Computed values

1. MgAg2SiS4 (I-4): PET-MAD-S 1.6 (machine-learned potential) wavenumber of the lowest-lying optical phonon at the Brillouin zone centre (negative if imaginary) 32.54 cm⁻¹